A (11-20)-oriented surface of InAgS<sub>2</sub> [#166] (5.7 Å film) was studied in GGA-PBE, where its average nearest-neighbor distance ⟨d<sub>NN</sub>⟩ equals 2.540 angstrom, its film thickness (nucleus to nucleus) equals 3.834 angstrom and its minimum distance between any two atoms equals 2.467 angstrom. Within GGA-PBEsol, a (010)-oriented surface of LiC [#71] (16.9 Å film) is found to have an average nearest-neighbor distance ⟨d<sub>NN</sub>⟩ of 1.720 angstrom, a film thickness (nucleus to nucleus) of 15.54 angstrom and a minimum distance between any two atoms of 1.257 angstrom. A (11-20)-oriented surface of Sn<sub>2</sub>CGe [#160] (7.8 Å film) was studied in GGA-PBEsol, where its average nearest-neighbor distance ⟨d<sub>NN</sub>⟩ equals 2.275 angstrom, its film thickness (nucleus to nucleus) equals 7.343 angstrom and its minimum distance between any two atoms equals 2.116 angstrom. Within r²SCAN, a (001)-oriented surface of rock-salt TaC (6.7 Å film) is found to have an average nearest-neighbor distance ⟨d<sub>NN</sub>⟩ of 2.160 angstrom, a film thickness (nucleus to nucleus) of 4.640 angstrom and a minimum distance between any two atoms of 2.079 angstrom.